amorphous Ge<sub>0.44</sub>Si<sub>0.23</sub>Te<sub>0.2</sub>Se<sub>0.13</sub> by r2SCAN+rVV10 (remark: a learned potential made the glass) -> material density 4.67 g/cm3
amorphous Hf73Lu16Al11 oxynitride with 50% N by r2SCAN+rVV10 (remark: a learned potential made the glass) -> harmonic phonon specific heat at 100 K 0.112 kJ/(kg K), harmonic phonon specific heat at 150 K 0.162 kJ/(kg K), harmonic phonon specific heat at 200 K 0.202 kJ/(kg K), harmonic phonon specific heat at 250 K 0.232 kJ/(kg K), harmonic phonon specific heat at 300 K 0.255 kJ/(kg K), harmonic phonon specific heat at 400 K 0.284 kJ/(kg K)
amorphous hafnium scandium oxynitride (Sc/(Hf+Sc) = 0.35, N/(N+O) = 0.5) by r2SCAN+rVV10 (remark: a learned potential made the glass) -> material density 8.14 g/cm3
amorphous Si–N (64 at.% Si and 36 at.% N, mass density 2.281 g cm⁻³) by r2SCAN+rVV10 (remark: a learned potential made the glass; this method failed its lab check; its conductivities tend to be low) -> thermal conductivity (Allen-Feldman, 100 K) 0.381 W m⁻¹ K⁻¹, thermal conductivity (Allen-Feldman, 150 K) 0.548 W m⁻¹ K⁻¹, thermal conductivity (Allen-Feldman, 200 K) 0.656 W m⁻¹ K⁻¹, thermal conductivity (Allen-Feldman, 250 K) 0.727 W m⁻¹ K⁻¹, thermal conductivity (Allen-Feldman, 400 K) 0.834 W m⁻¹ K⁻¹, thermal conductivity (Allen-Feldman, 500 K) 0.866 W m⁻¹ K⁻¹
amorphous Al<sub>0.41</sub>Si<sub>0.35</sub>Ba<sub>0.24</sub>O<sub>1.555</sub> by r2SCAN+rVV10 (remark: a learned potential made the glass) -> harmonic phonon specific heat at 100 K 0.221 kJ/(kg K), harmonic phonon specific heat at 150 K 0.325 kJ/(kg K), harmonic phonon specific heat at 200 K 0.410 kJ/(kg K), harmonic phonon specific heat at 250 K 0.480 kJ/(kg K), harmonic phonon specific heat at 300 K 0.537 kJ/(kg K), harmonic phonon specific heat at 400 K 0.620 kJ/(kg K)
amorphous Ge<sub>0.3</sub>Te<sub>0.22</sub>Se<sub>0.48</sub> by r2SCAN+rVV10 (remark: a learned potential made the glass; its conductivities tend to be high) -> minimum thermal conductivity at 300 K (Cahill-Pohl model) 0.25 W m⁻¹ K⁻¹, high-temperature limit of the Cahill-Pohl minimum thermal conductivity 0.26 W m⁻¹ K⁻¹, longitudinal sound velocity v<sub>l</sub> 2.17 km s⁻¹, shear wave velocity 1.23 km s⁻¹
amorphous HfO2, Tl on Hf's site, mean over sites by HSE06 hybrid DFT (remark: this method missed its lab check; a learned potential made the glass; only 2 of 6 sites gave a value) -> ε<sub>vert</sub>(-1→0) − E<sub>VBM</sub> 0.19 eV, unrelaxed charge transition level, energy below E<sub>CBM</sub>, -1 → 0 in the -1 geometry 5.48 eV
amorphous Al–Si–O (25 at.% Al, 12.5 at.% Si and 62.5 at.% O), Si-site C (C<sub>Si</sub>) by HSE06 hybrid DFT (remark: this method missed its lab check; a learned potential made the glass; HSE06 spreads holes too much in silica; only 2 of 6 sites gave a value) -> σ[ε<sub>vert</sub>(+1→0) − E<sub>VBM</sub>] over sites 0.01 eV